Calculated properties

Crystal & Symmetry & Method & Volume [Å³/atom] \\
\hline
Ta$_{2}$NbVO$_{10}$ (tantalum niobium vanadium oxide) & Pm, no. 6 & MACE-MPA-0 (machine-learned potential) & 14 \\